At the PBEsol level, the band of the C-C stretch of CH3 bonded to C (one mode per cell) at the reacting site after the step O-MoCl4* + AlEt3 → O-MoEtCl3* + AlEt2Cl (earlier: MoCl5 binds at O-H and loses Cl as HCl) on alpha-cristobalite SiO₂ (101) surface carrying 4.9 × 10¹⁴ single silanols/cm² (cell area 1.6 nm²) (remark: such values missed their lab check in r2SCAN+rVV10; another conformer than in r2SCAN+rVV10; the product may have lower forms) shows a wave number (harmonic) of 1000 cm-1.